Calculated properties

| Formula | Symmetry | System | Functional | Remark | Result |
|---|---|---|---|---|---|
| Nb₃Te₀.₇₅Ga₀.₂₅ | Pm3̄n | random alloy | r²SCAN | - | volume 18.0 Å³ per atom |
| (103)-oriented stannite copper manganese tin selenide surface | - | outermost layer a half-occupied layer of Cu, subsurface Se and Sn, from the bulk band edges | HSE | - | electron affinity 4.76 eV |
| L12 TiAl3 | Pm-3m | (111) surface, ending in TiAl3 over TiAl3 | r²SCAN | - | surface energy 1.07 J/m² |
| Ca2Ge | Pnma | (100) surface, ending in Ca over Ca and 2 Ge, from the bulk band edges | r²SCAN | - | electron affinity 1.78 eV |
| B3 magnesium telluride | - | interstitial Mg (Mgᵢ) diffusion, ion charge: 2, path: the easiest | r²SCAN+rVV10 on a learned potential's paths | - | migration barrier 0.81 eV |
| (101̄1)-oriented Zr₆ON surface | R3̄ | outermost layer a half-occupied layer of O, subsurface Zr | r²SCAN | - | work function 3.36 eV |
| Ba₀.₆₁₉Pb₀.₃₈₁TiO₃ | P4mm | random alloy | HSE | - | calculated band gap 3.48 eV |
| skutterudite Co2Ge3S3 | R-3 | N on S's site, site 18f at 0.02 0.84 0.83, in the growth that favours it most | r²SCAN with HSE06 band edges | - | formation energy with Fermi level at valence band top (charge 0) 2.72 eV; formation energy with Fermi level at valence band top (charge -1) 2.73 eV |
| CaSeO₃ (calcium selenite) | P2₁/c | (100) face, outermost layer O, subsurface Se | r²SCAN | - | surface energy 0.27 J/m² |
| Zr4CN | Imma | (110) surface, ending in Zr4CN over Zr4CN | r²SCAN | - | surface energy 1.71 J/m² |
| zinc-blende boron arsenide | - | interstitial Br (Brᵢ) diffusion, q = -1 | r²SCAN | this method missed its lab check | migration barrier (in all three dimensions) 1.01 eV |
| (001)-oriented V₂MnRu surface | P4/mmm | outermost layer a half-occupied layer of Ru, subsurface V | r²SCAN | - | work function 3.74 eV |